Simulation summary

Formula	Symmetry	System	Functional	Remark	Result
bcc Au	-	-	DFT-PBEsol	-	DOS near EF (about ±0.2 eV) 0.279 states/eV per atom; mean Fermi speed 14.03 10⁵ m/s; energy relative to fcc 24.75 meV atom⁻¹
TiAuAl	P-62m, #189	-	DFT-r2SCAN	-	DOS near EF (about ±0.2 eV) 0.845 states/eV per atom
bismuthinite (Bi₂S₃)	Pnma, #62	-	PET-OMAD-S+D3(BJ) (machine-learned potential)	-	maximum phonon frequency at Γ (simulation cell) 297.2 cm^-1
Be₂GeSiP₄	I-4, #82	-	GAM	-	electron effective mass 0.35 m₀
HfTa₂Mo₃C₆	P4/mmm, #123	-	DFT (LDA)	doubtful: it includes the strain energy of another functional's geometry	formation energy -0.3 eV per atom
Hg₂Zn₂Se₃Te	Cm, #8	(001) in-plane biaxial strain of -1.2%	PET-MAD-S 1.6 (machine-learned potential)	-	E_strain 1.705 meV atom⁻¹; average in-plane stress (tensile positive) -0.814 GPa
Mg₂PH	R-3m, #166	-	DFT-r2SCAN	without LO-TO splitting	highest optical phonon frequency at Γ 783 cm^-1
PbHg3ZnTe5	R3m	on the lattice of CdHg3ZnTe5	DFT (LDA)	-	calculated electronic band gap 0.2 eV
WRuCoNi	Pmmm, #47	+3% biaxial strain parallel to (001), zero out-of-plane strain	DFT-HSE06	-	DOS near EF (about ±0.2 eV) 0.455 states/eV per atom; spin polarization near EF 22.25 %; max. atomic spin moment ms 2.061 Bohr magnetons; E_strain 39.27 meV atom⁻¹; average in-plane stress (tensile positive) 15.29 GPa
Ti5Cu3	Im-3m	-	DFT-r2SCAN	-	volume per atom 15 Å^3/atom
LaCu₂Ag₃	P6/mmm, #191	at the lattice parameters of LaPt₂Ag₃	DFT-PBEsol	-	electrical resistivity at 300 K 25 μΩ·cm
CuYS2	Pnma	-	DFT-PBEsol	-	lowest optical-branch frequency at the BZ center (negative for an imaginary mode) 33.16 cm^-1; lattice thermal conductivity (κxx + κyy + κzz)/3 at 300 K 3.448 W/(m K); mean κ_lat of the monoisotopic crystal at T = 300 K 3.459 W/(m K)
Sr₂MnO₃	Immm, #71	-	PET-OMat-S (machine-learned potential)	without LO-TO splitting	highest optical phonon frequency at Γ 538 cm^-1
Rh₂NiZn₄	I4/mmm, #139	-	DFT-PBEsol	-	second-order elastic constant C33 233.6 GPa; second-order elastic constant C44 105.1 GPa; Poisson's ratio (Voigt–Reuss–Hill average) 0.302; longitudinal acoustic velocity (polycrystalline average) 5.335 km/s; transverse wave speed cT in a polycrystalline solid 2.841 km/s; Debye temperature from elastic constants 392.2 K
RhCu₅	P2/m, #10	-	DFT (LDA)	-	volume per atom 11 Å^3/atom
Zn₂STe	P3m1, #156	+3% [11-20] uniaxial strain	PBE0-1/3	-	volume per atom 24 Å^3/atom